Simulation summary

[HSE06+BSE] γ-tellurium dioxide (P212121, no. 19): median ħω of optical transitions = 6.204 eV
[PBEsol] Bi2LaGaO6 (R3), on the lattice of Bi2LaAlO6: median ħω of optical transitions = 5.916 eV
[HSE06+BSE] NaGaTe2 (P-4m2), -1% biaxial strain in the (001) plane: median ħω of optical transitions = 4.100 eV
[r2SCAN] RhBiSe (P213), at 1.5 GPa: median ħω of optical transitions = 2.084 eV
[r2SCAN] Hf3TiS6Se2 (R-3m, no. 166): median ħω of optical transitions = 3.194 eV
[PBEsol] CuNaSe (Cmme, no. 67): median ħω of optical transitions = 4.598 eV
[PBEsol] Sc4P2SbAsO16 (Immm, no. 71): median ħω of optical transitions = 8.284 eV
[PBEsol] Al5InAs4P2 (P3m1, no. 156), under an applied pressure of 4 GPa: median ħω of optical transitions = 4.414 eV
[mTASK] ScB4N5 (Imm2, no. 44): median ħω of optical transitions = 9.935 eV
[r2SCAN50] ZnCdCa2Se4 (Pmm2, no. 25): median ħω of optical transitions = 8.846 eV
[r2SCAN] Li2CuSbS4 (Pc), +1% biaxial strain in the (001) plane: median ħω of optical transitions = 5.037 eV, energy relative to the unstrained structure = 0.928 meV per atom, mean in-plane stress (negative in compression) = 0.746 GPa
[mBJ] lead hexafluorozirconate (Cmme, no. 67): median ħω of optical transitions = 9.871 eV
[HSE06+BSE] β-SnS (Cmcm), +1.6% uniaxial strain along [010]: median ħω of optical transitions = 2.790 eV
[PBEsol] WInN3 (Pmc21, no. 26), (001) in-plane biaxial strain of +3%, no out-of-plane cell relaxation: median ħω of optical transitions = 3.442 eV, energy relative to the unstrained structure = 21.02 meV per atom, mean in-plane stress (negative in compression) = 8.454 GPa
[HSE06+BSE] LiNa2PSe4 (I-4, no. 82): median ħω of optical transitions = 5.601 eV
[rev-vdW-DF2] Ge2Bi2S5 (P-3m1, no. 164), (0001) in-plane biaxial strain of +1.2%: median ħω of optical transitions = 2.624 eV, energy relative to the unstrained structure = 1.980 meV per atom, mean in-plane stress (negative in compression) = 1.213 GPa
[PBEsol] Ruddlesden-Popper Ba2ZrO4 (I4/mmm): median ħω of optical transitions = 8.079 eV
[PBEsol] SrN6 (P21/m, no. 11), +1.5% axial strain along [100] at fixed cross-section: median ħω of optical transitions = 5.679 eV, energy relative to the unstrained structure = 0.508 meV per atom, σ_uniaxial (tensile > 0) = 1.131 GPa
[HSE06+BSE] strontium metatantalate (P4/mmm, no. 123), (001) in-plane biaxial strain of -1%: median ħω of optical transitions = 6.713 eV
[r2SCAN] YScO3 (Pnma), +0.5% uniaxial strain along [100]: median ħω of optical transitions = 8.847 eV, energy relative to the unstrained structure = 0.227 meV per atom, σ_uniaxial (tensile > 0) = 1.331 GPa
[mTASK] In4S2Se3Te (Pm, no. 6): median ħω of optical transitions = 5.171 eV
[PBEsol] AgLi5S4 (C2/m, no. 12): median ħω of optical transitions = 1.744 eV
[SCAN] silver pyrosilicate (P2/c, no. 13), uniaxial [010] strain of +3%: median ħω of optical transitions = 5.794 eV
[mBJ] Hf2ZrSiO8 (P-42m): median ħω of optical transitions = 10.62 eV